Computed values

crystal & system & functional & remark & reactive chemisorption energy, gas-phase reference (negative = exothermic) [eV] \\
\hline
NF3 adsorbed on bare anatase TiO2(101) & coverage 0.86 per nm², reacted: split into NO (with O from the surface, unbound) and 3 × F (on Ti), 3 F-N bonds opened & HSE06-D3//r2SCAN+rVV10 & not checked against measurements; other products may be lower & -4.33 \\